At the PET-OMat-S (machine-learned potential) level, TaAlW2Mo2 (#139) shows an E_form of 0.00 eV per atom.